| Crystal | Space group | System | experimental value | Theory | Result |
|---|---|---|---|---|---|
| WMo3N4 | Imm2 | -3.6% uniaxial strain along [001] | - | DFT (LDA) | lattice constant a 2.860 Å; lattice constant b 11.40 Å; lattice constant c 4.734 Å; density 11.35 g/cm³; mean distance to the nearest neighbour 2.128 Å; shortest distance from Mo to its first shell of neighbours 2.125 Å |
| C15 Laves phase V$_{2}$Ta | - | - | a = 7.16 Å (MgCu2 type, neutron diffraction) | DFT-PBE | lattice constant a 7.132 Å; density 10.36 g/cm³; mean distance to the nearest neighbour 2.667 Å; shortest distance from Ta to its first shell of neighbours 2.957 Å; longest distance from Ta to its first shell of neighbours 3.088 Å |
| YScTa2O8 | P2 | +1% uniaxial strain along [010] | - | DFT-PBEsol | lattice constant a 4.935 Å; lattice constant b 5.702 Å; lattice constant c 5.171 Å; density 7.128 g/cm³; mean distance to the nearest neighbour 1.965 Å; shortest distance from Ta to its first shell of neighbours 1.891 Å |
| trigonal Te | - | +1.5% biaxial strain parallel to (0001) | unstrained Te (hexagonal (trigonal symmetry), P3121): density = 6.24 g/cm³ (298 K); unstrained Te (hexagonal, P3121): a = 4.457, c = 5.927 Å | PBE+D3(BJ) | lattice constant a 4.361 Å; lattice constant c 5.886 Å; density 6.556 g/cm³; mean distance to the nearest neighbour 2.931 Å; shortest distance from Te to its first shell of neighbours 2.931 Å; longest distance from Te to its first shell of neighbours 2.931 Å |